First-principles data

Calculations on the gas-phase abstraction SnCl4 + SiCl3 → SnCl3 + SiCl4 with ωB97M-V//ωB97X-D3(BJ) (remark: this method missed its lab check on activation energies) yield an activation enthalpy at 298 K (from separated reactants, doublet path) of 12.6 kJ/mol.